With r2SCAN+rVV10, we obtain for the reaction Si3H8(g) + H* → SiH3* + Si2H6(g) (exchange with a surface group; the molecule's Si atom gives one of its own H atoms to the leaving group, and takes the surface's) at a surface Si atom on H-terminated Si$_{0.5}$Ge$_{0.5}$(001)-(2×1), pseudomorphically strained to Si (−2.0%) (slab model with a 2.36 nm² lateral cell) (remark: not checked against measurements; one random arrangement of the alloy) an adsorption energy of the reactant before it reacts (negative values mean binding) of -0.44 eV, a ΔE$_{rxn}$ from the separated reactants to the separated products of -0.24 eV, a reaction energy from separated reactants to adsorbed products, before desorption of -0.44 eV and a desorption energy of the gaseous product of 0.20 eV.

Calculations on the etch step (*O)3SiCl + H2O(g) → (*O)3Si(OH) + HCl(g) (H2O replacing Cl) on α-cristobalite SiO$_2$(101) at a surface chlorine density of 4.9 nm⁻² (periodic surface cell, 1.63 nm² in area) with HSE06-D3(BJ)//r2SCAN+rVV10 (remark: not checked against measurements) yield a ΔE$_{ads}$ before reaction (negative if bound) of -0.21 eV, a ΔE$_{rxn}$ (separated reactants → separated products) of -0.11 eV, a reaction energy from the separated reactants to the adsorbed products, before desorption of -0.38 eV and a product desorption energy of 0.27 eV.

Calculations on the etch step (*NH)2(*O)Si(OH) + HF(g) → (*NH)2(*O)SiF + H2O(g) (HF replacing OH) on amorphous Si$_2$N$_2$O terminated with 1.7 NH$_2$, 3.4 OH and 3.4 NH groups per nm² (attack on the 1.62 Å bond of the Si with pre-reaction bonds to O (1.62, 1.66 Å) and N (1.70, 1.73 Å), in a cell of 1.18 nm²) with HSE06-D3(BJ)//r2SCAN+rVV10 (remark: not checked against measurements; one patch of a glass that a learned potential made; one site of one small amorphous model; the surface is metastable, as it has a lower form) yield a ΔE$_{ads}$ prior to reaction (< 0 when bound) of -0.58 eV.

Calculations on the reaction SiH4(g) → SiH3* + H* (dissociative adsorption) at the two atoms of one dimer (bare Si and bare Si) on adsorbate-free Si(001)-(2×1) strained biaxially by +3.0% in the surface plane (slab model with a 2.51 nm² lateral cell) with rev-vdW-DF2//r2SCAN+rVV10 (remark: not checked against measurements) yield an adsorption energy of the reactant before it reacts (negative values mean binding) of -0.35 eV and an energy of reaction, from isolated reactants to product of -2.10 eV.